Computed values

We ran ωB97X-D3(BJ) on the gas-phase reaction WCl5 + Si(OH)(CH3)(OSiH3)2 → W(OSi(CH3)(OSiH3)2)Cl4 + HCl (second reactant: a molecular model of a silanol beside a methyl; surface modeled: a low-k organosilicate) and found that its S(products) − S(reactants) at 298 K and 1 bar is -55.7 J/(mol K) and its change in zero-point energy on reaction is -6.5 kJ mol⁻¹.
When gaseous PtBr2(CO)2 (name: dibromodicarbonylplatinum) is calculated with ωB97M-V//ωB97X-D3(BJ), the energy of the optimised cation relative to the vertically ionised molecule is -0.59 eV and the anion relaxation energy (E_relaxed − E_neutral geometry) is -0.90 eV.
When the gas-phase reaction TaHCl4⁻ → TaHCl3⁻ + Cl is calculated with ωB97M-V//ωB97X-D3(BJ) (remark: not checked against measurements), the dissociation energy at 0 K is 4.46 eV.
We ran DFT (r2SCAN) on an unsupported 0.76-nm-thick nanosheet with (111) faces, made of ruthenium monosilicide (RuSi) (Pm-3m) (9-layer slab, Si-terminated on both sides) and found that its density of states at the Fermi level is 0.362 states/(eV atom).
We ran RPBE//rev-vdW-DF2 on the reaction Ir(chd)* + O* → Ir* + cyclo[CH(O)CHCH2CH2CHCH]* on Ir(111) (chd: 1,3-cyclohexadiene) (remark: this method puts whole depositions too far uphill) and found that its surface reaction energy ΔE, each adsorbate in its own cell is 1.81 eV.
When gaseous NiO (name: nickel monoxide) is calculated with ωB97M-V//ωB97X-D3(BJ) (remark: a ground state's spin is unsure), the anion relaxation energy (E_relaxed − E_neutral geometry) is -0.02 eV.
We ran PBE0-D3(BJ)//ωB97X-D3(BJ) on the gas-phase ion-pair formation e⁻ + PMe2Ph → PMe2⁺ + Ph⁻ + e⁻ (remark: not checked against measurements) and found that its Eth (thermochemical, 0 K) is 10.52 eV.
When the aqueous cleavage of the B-O bond of B(OH)2-OPO(OH)2 (a cluster model of borophosphosilicate glass) by HF with H3O⁺ (with 3 extra water molecules treated explicitly, 1 mol L⁻¹ preassembled etchant, via an associative pathway) is calculated with r2SCAN-D4/SMD//B3LYP-D4 (remark: this method missed its lab check), the Gibbs free energy of association of the separated reactants into the reactant complex at 25 °C is -1.2 kJ mol⁻¹, the ΔG of TS1 for B-F bond formation at 25 °C with respect to the separate reactants is 28.5 kJ mol⁻¹, the free energy ΔG of the reaction intermediate referenced to infinitely separated reactants (adduct, 25 °C) is -16.1 kJ mol⁻¹, the ΔG(isolated reactants → transition state 2) for cleavage of the B–O bond at 25 °C is 6.0 kJ mol⁻¹ and the G(product complex) − G(separated reactants) at 25 °C is -13.9 kJ mol⁻¹.
We ran scalar-relativistic r2SCAN on an isolated system of one neutral scandium atom and one neutral nickel atom (lowest state found, positive when the dipole vector (− to +) points toward Ni) and found that its dipole moment at a separation of 1.1 Å is -4.56 D, its dipole moment at a separation of 1.2 Å is -4.42 D, its dipole moment at a separation of 1.3 Å is -4.22 D, its dipole moment at a separation of 1.4 Å is -0.84 D, its dipole moment at a separation of 1.5 Å is -0.93 D and its dipole moment at a separation of 1.6 Å is -1.00 D.
When a 5-atom Cu cluster on bare WC(0001), ending in W (lowest form found, unreacted with the surface) is calculated with r2SCAN+rVV10 (remark: this method missed its lab check), the average adatom–adatom binding energy per atom of the cluster, isolated-adatom reference (positive = attractive) is 0.20 eV, the binding energy of one atom to the rest of the adsorbed cluster, relative to an isolated adatom (positive if bound) is 0.36 eV, the energy per atom relative to the bulk metal is 0.11 eV, the cohesive energy per atom of the adsorbed cluster, including its bonding to the surface, vs. free atoms (positive = bound) is 4.03 eV and the E_3 + E_2 − EN (adsorbed clusters, N the total number of atoms) is 0.62 eV.
When the reaction [C2H3O2]* + Hf(OiPr)4 → OiPr* + [C2H3O2]Hf(OiPr)3 (Hf(OiPr)4 = tetraisopropoxohafnium) at a full inhibitor layer of acetic acid (bound by AcOH + OH* → C2H3O2* + H2O; 3.4 per nm²) on OH-terminated amorphous SiO2 (4.1 OH nm⁻²) (lateral cell area 1.45 nm², under 10 Pa of gas) is calculated with transition-state theory on optB88-vdW//r2SCAN+rVV10 (remark: not checked against measurements; an unconfirmed saddle; one patch of a glass that a learned potential made; the slab has a lower form; with estimated vibrations), the lg(k/s⁻¹) for the reaction starting from the adsorbed state, 250 °C is 5.2.
When Co vacancy hopping in cobalt disilicide (CoSi2) (Fm-3m) (self-diffusion) is calculated with optB86b-vdW on r2SCAN geometries (remark: not checked against measurements; activation energies built on it missed their lab check), the 3D migration barrier is 2.40 eV.
We ran DFT (r2SCAN) on an O atom (bonded to 4 In at 2.15 to 2.32 Å) in amorphous InGaZnO_x (In/Ga/Zn molar ratio 10/1/1) (defect-free, melt-quenched sample 3) (remark: such values missed their lab check; a learned potential made the glass) and found that its oxygen-17 quadrupolar coupling C_Q is -2.77 MHz and its ηQ is 0.27.
When reacted SiHMe3 (split into C2H6Si (on Ru), H (on Ru) and CH3 (on Ru)) on pristine RuAl(110) (surface coverage 1.00 nm⁻²) is calculated with r2SCAN on r2SCAN+rVV10 geometries (remark: other products may be lower), the work function after adsorption is 4.35 eV.
When Cd diffusion within the Σ5 symmetric tilt grain boundary with (310) boundary plane and [001] tilt axis in fcc Cu is calculated with DFT (r2SCAN) (remark: this method missed its lab check), the relative stability of substitutional Cd (energy above the lowest-energy Cd state there) is 0.00 eV, the energy of the Cd_Cu–v_Cu pair above the most favourable Cd configuration there is 0.42 eV and the energy of the Cd interstitial/interstitialcy relative to the lowest-energy Cd configuration there is 0.24 eV.
We ran transition-state theory with Eckart tunneling on ωB97M-V//ωB97X-D3(BJ) on the gas-phase protolysis Ni(tmeda)Cl2 + HI → Ni(tmeda)ClI + HCl (tmeda: tetramethylethylenediamine) (remark: this method missed its lab check on rates) and found that its log10 rate constant (cm3 molecule-1 s-1, 100 °C, high-P limit) is -14.1, its log10 rate constant (cm3 molecule-1 s-1, 200 °C, high-P limit) is -14.1, its log10 rate constant (cm3 molecule-1 s-1, 300 °C, high-P limit) is -14.0 and its log10 rate constant (cm3 molecule-1 s-1, 400 °C, high-P limit) is -14.0.
When the reaction CuBr2* → Cu vacancy + CuBr2(g) at a top Cu atom (originally bonded to 4 Cl) on CuCl2(001) slab (cell area 1.67 nm²) is calculated with rev-vdW-DF2//r2SCAN+rVV10 (remark: not checked against measurements; a lower magnetic state may exist; its electronic state is in doubt), the desorption energy (E_des) of the etch product is 2.64 eV.
We ran ωB97X-D3(BJ) on gaseous CuCp(PMe3) (name: (cyclopentadienyl)(trimethylphosphine)copper) and found that its Cu–C distance (center to ligand) is 2.223 Å, its Cu–P separation is 2.136 Å and its angle between the Cu–Cp centroid vector and the Cu–P bond is 180 degrees.
When an unsupported 6-cation-layer Hf0.5Zr0.5O2 (001) slab cleaved from the tetragonal P42/nmc phase (indexed using lattice parameters 3.6, 3.6 and 5.2 Å, alternating planes of hafnium and zirconium, uptake of 1 NH3 per 26 Å² cell on each face) is calculated with r2SCAN+rVV10 (remark: not checked against measurements; the film left that phase as it relaxed, and what it became depends on the search), the slab energy in excess of the bulk crystal and free NH3 at 0 K, divided by the total area of both surfaces is 0.703 J/m^2, the total energy referenced to the bulk monoclinic (P21/c) crystal and isolated NH3 molecules at T = 0 K is 281.9 meV per cation and the binding energy per adsorbed NH3 relative to the pristine film (negative for favorable binding) is -1.599 eV.
We ran transition-state theory on rev-vdW-DF2//r2SCAN+rVV10 on HfCl4 adsorbed on a full inhibitor layer of butanal (bound by butanal → C4H7O* + ½ H2; 3.8 per nm²) on bare Ru(0001) slab (supercell area of 1.57 nm²) (remark: not checked against measurements; it binds more strongly between the inhibitors; with estimated vibrations) and found that its common logarithm of k_des in s⁻¹ for the molecularly adsorbed species leaving intact at 150 °C is 12.8.
We ran r2SCAN+rVV10 on the reaction MoCl5 → MoCl4* + Cl* at a full inhibitor layer of bis(dimethylamino)dimethylsilane (bound by SiMe2(NMe2)2 → SiC6H17N2* + ½ H2; 1.2 per nm²), less one molecule per cell, on bare Pt(111) (1.67 nm² cell) and found that its d(Mo–Cl) of the reacting pair at the TS is 3.48 Å and its d(Cl–Pt) of the reacting pair at the TS is 2.32 Å.
We ran r2SCAN-D4/SMD//B3LYP-D4 on the silicon nitride wet-etch step in which H2O cleaves the Si-N bond of the model cluster Si(NH2)2F-NHSiH3 in aqueous solution (1 further explicit water, in pure water, an alternative to the lowest path found, associative path) (remark: this method missed its lab check; ωB97M-V's Si-N barriers are far below those from measured etch rates) and found that its ΔG‡(25 °C, largest rise from reactants or any earlier minimum) is 62.5 kJ mol⁻¹.
When the gas-phase reaction cyclo[C(CH2CH3)(SiCl3)CHCHCHCH] → cyclo[C(CHCH3)CHCHCHCH] + SiHCl3 is calculated with RPBE//PBE0-D3(BJ) (remark: not checked against measurements), the ΔrH(298 K) is 51.0 kJ mol⁻¹.
When the band of the bend of OH bonded to two Al (one mode per cell) at the reacting site after the step O-HfCl3* + H2O → O-HfCl2(OH)* + HCl (earlier: HfCl4 binds at O-H and loses Cl as HCl) on hydroxylated (0001) surface of α-Al2O3 at a bridging OH coverage of 15.3 nm⁻² (simulation cell of 1.4 nm²) is calculated with r2SCAN+rVV10 (remark: not checked against measurements; the product may have lower forms), the IR intensity per cell from the dynamic dipole normal to the surface is 15 km/mol.